First-principles data

Crystal; Symmetry; Case; Theory; Result
Al2Ga2InO12Sc3; R3, No. 146; -; GGA-PBE; formation energy referenced to the R3 phases of In2GaAlO6 and Sc2GaAlO6 1.347 meV per atom
L12 ScPt3; Pm-3m; (111) surface, 4.6 Å film; r²SCAN; work function φ 4.80 eV